DFT results

| Formula | Symmetry | Case | Functional | Remark | Result |
|---|---|---|---|---|---|
| Ir3ZnGa2 | P4/mmm | Mg substituting for Zn, 1 in 4 | HSE | - | DOS within ~0.4 eV of E_F 0.156 states/eV per atom |
| tetragonal MnNbO₄ (manganese niobium oxide) | I4̄m2, tetragonal | (100)-oriented surface, 5.8 Å film | GGA-PBEsol | - | vacuum work function 5.80 eV |
| triclinic Cd₇HgS₄Se₄ | P1, triclinic | neutral Cd vacancy (VCd) (site 2 of 7), 32-atom cell, from the pure elements | r2SCAN+rVV10 | doubtful: it includes the strain energy of another functional's geometry | formation energy E_f 4.21 eV |
| tetragonal NaAuC₂ (sodium gold carbide) | P4/mmm, tetragonal | (110)-oriented surface, 7.9 Å film | r2SCAN+D3(BJ) | - | ionization potential (IP) 5.52 eV |
| rhombohedral CsInBr₃ (cesium indium bromide) | R3̄, rhombohedral | (101̄0)-oriented surface, 7.0 Å film | HSE | - | ionization potential (IP) 5.35 eV |
| vacancy-ordered double perovskite rubidium hexabromostannate | - | - | r²SCAN | - | atomic volume 34.6 Å³/atom |
| tetragonal NaPrO₂ (sodium praseodymium oxide) | I4₁/amd, tetragonal | (001)-oriented surface, 5.4 Å film | TASK | - | electron affinity χ 0.92 eV |
| Na4OI2 | I4/mmm | (100) surface, 11.6 Å film | optB86b-vdW | - | electron affinity χ 2.57 eV |
| Mg-La-Pd compound Mg₃La₂Pd₂ | - | thin (100)-oriented layer, about 14 Å thick (on the ordered crystal's own axes) | r²SCAN | - | DOS within ~0.2 eV of E_F 0.676 states/eV per atom |
| HfZrAg2 | P4mm | (110) surface, 4.8 Å film | WC | - | DOS within ~0.2 eV of E_F 1.134 states/eV per atom |
| orthorhombic In₂AlSb₃ (indium aluminum antimonide) | Pmmn, orthorhombic | - | GGA-PBEsol | - | atomic volume 25.7 Å³/atom |
| Nb4SiC2P | P-6m2 | - | GGA-PBEsol | - | DOS within ~0.4 eV of E_F 0.358 states/eV per atom |
| triclinic Sc₄Nb₆Ge₅As | P1, triclinic | middle pair | r²SCAN | - | DOS within ~0.4 eV of E_F 0.500 states/eV per atom; defect–defect interaction energy (negative if attractive) -0.023 eV |
| rhombohedral cesium strontium bromide (CsSrBr₃) | R3c, rhombohedral | (112̄0)-oriented surface, 8.4 Å film | HSEsol | - | theoretical direct gap E_g,dir 5.347 eV |
| CsAuZnSe2 | C2/m | neutral Cs vacancy, 30-atom cell | LMBJ | doubtful | total spin magnetic moment of the cell 0.333 μ_B; maximum local spin moment 0.040 μ_B |
| benitoite-type BaSi₄O₉ | - | Si-site Nb (NbSi) (6-fold site), 1 in 8 | GGA-PBEsol | - | total spin magnetic moment of the cell 1 μ_B; maximum local spin moment 0.546 μ_B |